First-principles data

We ran r2SCAN+rVV10 on a surface Al atom (bonded to 9 Al, and to C of the adsorbate; 0.1 Å above the adsorbate-free surface's top heavy atom; one of 3 alike) beside reacted CF2 (split into CF (on Al) and F (on Al)) on bare Al(111) slab (adsorption density 0.91 nm⁻²) (remark: other products may be lower) and found that its shortest Al–Al bond length is 2.73 Å, its largest bonded Al–Al distance is 2.97 Å and its surface–adsorbate Al–C bond length is 2.01 Å.

When the gas-phase reaction Hf(CH3)2Cp2 + cyclo[OSiH2OSiH2OSiH2] → Hf(OSiH2OSiH2OSiH2CH3)(CH3)Cp2 (second reactant: a molecular model of a siloxane ring of three Si; surface modeled: silica) is calculated with r2SCAN-D4//ωB97X-D3(BJ) (remark: not checked against measurements), the heat of reaction ΔH at 298 K is -108.7 kJ/mol.

When interstitial N in GeAsSe (Pnna) is calculated with DD-RSH-CAM, the closest nitrogen–arsenic distance, charge state +1 is 1.85 Å, the closest nitrogen–arsenic distance, charge state 0 is 1.83 Å and the closest nitrogen–germanium distance, charge state -1 is 1.85 Å.

When substitutional germanium neighboring the silicon self-interstitial in Si (charge +1, spin 1/2, about Cs symmetry, nucleus: Si with 4 Si at 2.35 to 2.46 Å and 1 Ge at 2.43 Å, 2.42 Å from the atom with the most spin) is calculated with HSE06 (remark: this charge is never the stable one; the isotropic part lacks core polarization), the ²⁹Si A-tensor principal component of least magnitude is -40.8 MHz, the ²⁹Si principal hyperfine coupling constant (intermediate in magnitude) is -41.8 MHz and the ²⁹Si HF tensor principal value A_ii (largest in magnitude) is -49.0 MHz.

We ran RPBE//r2SCAN+rVV10 on the etch step *RhF2 + *F → RhF3(g) (the Rh is an adatom, and takes F from the terrace) on Rh(111) with a terrace F coverage of 4.0 nm⁻² (0.99 nm² surface cell) (remark: not checked against measurements; its electronic state is in doubt; r2SCAN+rVV10's magnetism here may be an artefact) and found that its activation energy is 0.42 eV and its barrier for the reverse step, starting from an intermediate is 0.04 eV.

When the Sc-terminated ScSi(010) slab with W substituted at one Sc site 2.6 Å below the surface (axes c < a < b) is calculated with BEEF-vdW on rescaled rev-vdW-DF2 geometries (remark: the same calculation in rev-vdW-DF2 missed its lab check on pure metals; run without spin, though it may be magnetic), the substitution energy of W for Sc relative to bulk W and bulk Sc is 2.08 eV.

When Al(CH3)2Cl/InAs(110) (clean surface) (0.64 intact molecules per nm²) is calculated with ωB97M-V//r2SCAN+rVV10 (remark: the same calculation in r2SCAN+rVV10 missed its lab check), the ΔE_ads relative to ½ [Al(CH3)2Cl]2(g) is -0.97 eV.

We ran r2SCAN on an H atom (neighbours Ga at 1.58 Å (which has 2 O); nearest O at 2.26 and 2.66 Å) at an O vacancy holding one H (charge 0; as H on metal; the missing O was bonded to 2 Ga; nearest metals Ga at 1.2 Å, Ga at 2.2 Å, Ga at 3.2 Å, Ga at 3.5 Å and Ga at 3.5 Å) in amorphous Ga2O3 (remark: not checked against measurements; a learned potential made the glass; this form is never the stable one in HSE06) and found that its isotropic ¹H HFCC is 311 MHz, its principal hyperfine parameter A_ii of ¹H (smallest in magnitude) is 307 MHz, its middle eigenvalue of the ¹H hyperfine matrix (ordered by magnitude) is 312 MHz and its largest-magnitude principal value of the ¹H hyperfine tensor is 314 MHz.

We ran r2SCAN+rVV10 on rescaled r2SCAN geometries on boron trapped by the silicon vacancy in TiSi2 (Fddd) (remark: not checked against measurements) and found that its log10 of the vacancy-to-host-atom ratio at which half of the boron is trapped at 100 °C is -18.9, its log10 of the vacancy-to-host-atom ratio at which half of the boron is trapped at 400 °C is -10.8 and its log10 of the vacancy-to-host-atom ratio at which half of the boron is trapped at 800 °C is -7.0.

When silicon-doped wurtzite GaN (6.25% of the cation sites) with 2.08% compensating cation vacancies (0 GPa, one Ga44Si3N48 quasirandom supercell, lowest of the unconstrained ferroelectric switching paths found, 48 formula units) is calculated with LDA (remark: not checked against measurements), the polarisation switching barrier is 98.6 meV per formula unit.

When an unsaturated bond on a Ga atom bonded to three N atoms, close to the interface of SiO2 on the polar faces of Al0.25Ga0.75N (0.6 Å into the Al0.25Ga0.75N from interface 1, the metal face, (0001), of Al0.25Ga0.75N against SiO2, total charge 0, reaction: Ga• + HCl → Ga-Cl + H) is calculated with HSE06 (remark: one path at one site in one model; the released atom ends up bonded, not free; an end point may not be fully relaxed; may include a change elsewhere in the stack; more than one step, with one saddle converged; not checked against measurements), the apparent reaction barrier measured from the isolated neutral dangling bond and gaseous HCl is 0.97 eV.

We ran PBEsol + Boltzmann transport with a constant mean free path on LaOs2B2 (Fddd) (crystal structure from r²SCAN, cell edges a, b, c in order of increasing length) (remark: not checked against measurements) and found that its orbital contribution to the transverse MR ratio (3-axis avg., B·λ = 100 T·nm) is 1.6 %, its orbital contribution to the transverse MR ratio (3-axis avg., B·λ = 1000 T·nm) is 42 %, its orbital LMR at B × MFP = 100 T nm (mean of three axes) is 0.55 % and its orbital LMR at B × MFP = 1000 T nm (mean of three axes) is 11 %.